r2SCAN molecular dynamics gives the recoil ejection of O from the surface of α-quartz SiO2(0001) with 9.7 F per nm² (single trajectory, O bonded to 2 Si atoms of the slab and 1.87 Å lower than the highest atom, given 12.62 eV of kinetic energy along the outward normal, 1.44 nm² supercell, T = 0 K) a restoring force on O at 69.94 fs of 0.15 eV/Å, a restoring force on O at 90.94 fs of 0.04 eV/Å and a restoring force on O at 114.94 fs of 0.04 eV/Å.

r2SCAN molecular dynamics gives the recoil ejection of O from the surface of rearranged form of bare β-Ga2O3(010) (single recoil event of 8.276 eV, outermost O knocked outward at 0° to the surface normal, 2 O-Ga bonds to the substrate, 1.37 nm² supercell at 0 K) a restoring force on O at 5.54 fs of 4.14 eV/Å, a restoring force on O at 11.92 fs of 4.66 eV/Å, a restoring force on O at 19.72 fs of 2.04 eV/Å, a restoring force on O at 28.7 fs of 1.76 eV/Å, a restoring force on O at 40.56 fs of 1.27 eV/Å and a restoring force on O at 53.91 fs of 0.80 eV/Å.

r2SCAN molecular dynamics gives the recoil ejection of O from the surface of fluorinated monoclinic HfO2(001), with 7.6 bridging F per nm² (single trajectory, O bonded to 2 Hf atoms of the slab and 0.21 Å lower than the highest atom, given 10.74 eV of kinetic energy along the outward normal, 1.06 nm² supercell, T = 0 K) a restoring force on O at 65.53 fs of 0.21 eV/Å.

r2SCAN molecular dynamics predicts that the recoil ejection of O from the surface of initially bare TiN(100), then modified (N replaced by 2 O: 8.4 per nm²) (single recoil event of 11.01 eV, outermost O knocked outward at 0° to the surface normal, 2 O-Ti bonds to the substrate, 0.71 nm² supercell at 0 K) has a restoring force on O at 57.23 fs of 0.35 eV/Å.